Calculated properties

formula & symmetry & system & method & result \\
\hline
CsTe4 & P21/c & - & hybrid DFT (HSE06) & computed min. direct gap 0.90 eV; computed band-gap energy (incl. SOC) 0.77 eV \\
K$_{3}$AuSn$_{4}$ & Pmmn & - & DFT (r2SCAN) & bulk modulus K 17 GPa \\
ThB$_{2}$C (11$\bar{2}$3) & R$\bar{3}$m & - & DFT (r2SCAN) & E$_{surf}$ 1.76 J/m² \\
HfPt$_{2}$ & Cmcm & - & r2SCAN+rVV10 & bulk modulus K 223 GPa \\
Fe$_{4}$Co$_{8}$Ga$_{3}$Si & R$\bar{3}$m & neutral missing cobalt atom, Co-rich regime & DFT (r2SCAN) & defect formation energy 1.35 eV \\
Bi$_{7}$Ta$_{3}$O$_{18}$ & P1 & - & r2SCAN with spin-orbit coupling & r2SCAN spin splitting at the conduction band minimum 23 meV; linear-in-k spin-splitting parameter of the conduction band edge from r²SCAN 0.17 eV Å; r2SCAN Rashba fraction of the CBM spin texture 32 %; fraction of the CBM spin texture along a single axis (r2SCAN) 93 %; overall single-axis fraction of the CBM spin texture (r2SCAN) 92 %; r2SCAN VBM valley splitting 0.000 meV \\
Hg8Cd15WSe16S8 & P1 & - & r2SCAN+rVV10 & ρ 6.29 g cm⁻³; energy above the lowest-energy combination of other phases 125 meV/atom; cohesive energy 2.60 eV per atom; electronic DOS g(E$_{F}$) 0.07 per eV per atom \\
HgIn$_{6}$Te$_{4}$ & P$\bar{1}$ & - & r2SCAN+rVV10 & shear modulus of elasticity 12 GPa; Young's modulus 32 GPa \\